Simulation summary

r2SCAN+rVV10 gives a shorted capacitor of polar (Pca21) ZrO2 (111) between Ru(0001) electrodes (6 cation planes thick, hcp Ru strained to fit the film, abrupt single-domain model, polarization counted from cubic fluorite, with 1/2 F added for each outermost cation at its top interface, polarized away from the top interface) (remark: not checked against measurements; includes any change in the interface's reconstruction) an energy change from the stoichiometric interface (relative to F2 at 0 K, uncorrected) of -3.40 eV per F added.